Calculated properties

[Ru(C₃H₂O₄)(OH)(H₂O)₃] dissolved in water, octahedral, doublet, ligand bound by 2 carboxyl O; ligand, in any protonation state: malonate by ωB97M-V/SMD//B3LYP-D4 with no outer waters → lowest Wiberg bond order from Ru to the ligand's carboxyl O 0.41, highest Wiberg bond order from Ru to the ligand's carboxyl O 0.49, Wiberg bond order from Ru to hydroxide 0.75, lowest Wiberg bond order from Ru to water 0.26, highest Wiberg bond order from Ru to water 0.30